Simulation summary

formula; space group; case; functional; remark; result
LiGeBiSe3; P3m1; P3m1 atomic arrangement with 50% mixed pairs; r²SCAN+rVV10+SOC; doubtful: it includes the strain energy of another functional's geometry; relative energy taking the P3m1 atomic ordering with 33% unlike-species pairs as zero -0.149 meV/atom
Al3Rh2Fe; P4/mmm; [100], [001] shear strain component = +5.4%; DFT (LDA); -; electronic DOS in a window of about ±0.2 eV centered on the Fermi energy 0.532 states/eV per atom
NiCoSi2; Pmn2_1; [010], [001] shear strain component = +3.6%; DFT-PBEsol; -; "electronic DOS in a window of about ±0.4 eV centered on the Fermi energy 0.421 states/eV per atom; ΔE vs. the undeformed cell 7.006 meV/atom; shearing stress (τ) 5.373 GPa"
HfZr4SiN2; P-6m2; +1.2% (0001) biaxial strain; r²SCAN+SOC; -; calculated band gap E_g 0.00 eV
Ga2Au2Ce; I4/mmm; in the unit cell of CeAu2Si2; OFR2; -; spin polarisation in the vicinity of the Fermi level 43.53 %
Ba2CaTcO6; I4/m; -; DFT-PBEsol; doubtful: the cell's symmetry or starting geometry may have kept it from a lower structure; V/N 14.3 Å³ per atom
Cs2GeClBr3; Immm; -3% (001) biaxial strain; SCAN+rVV10; -; CBM effective mass 0.13 m_e
Sr4TeSe3; P4/mmm; -; DFT-HSE06; -; "ρ 4.549 g/cm3; avg. NN distance r_NN 3.135 angstrom; lattice parameter a 4.523 angstrom; unit-cell parameter c 12.76 angstrom; ⟨d_NN⟩ (Te site, 6-fold coordination) 3.231 angstrom"
NiAl3Zr2; R-3m; -; BEEF-vdW; -; V/N 16.8 Å³ per atom
Rb6H4ClF; C2/m; -; DFT-r2SCAN; -; V/N 27.8 Å³ per atom
La2PdAs2; P63/mmc; -; DFT-PBEsol; -; formation energy per atom -1.37 eV atom⁻¹
ScAuSe2; R-3m; -; DFT-PBEsol; -; calculated band gap E_g 0.41 eV
Ni3Co4Al; P4/mmm; on the lattice of Ti3Co4Al; rev-vdW-DF2+SOC; -; "electronic DOS in a window of about ±0.2 eV centered on the Fermi energy 1.852 states/eV per atom; highest spin magnetic moment among all atomic sites 1.530 μ_B; maximum absolute m_orb over all atomic sites 0.097 μ_B"
ZnSnSrSb2; Cmc2_1; -; DFT-HSE06; -; calculated band gap E_g 0.00 eV
IrOBr; Pmmn; -; HISS; -; calculated smallest direct gap 2.928 eV
InSbF6; C2/m; -; DFT-HSE06; doubtful: the cell may not be fully relaxed; V/N 18.8 Å³ per atom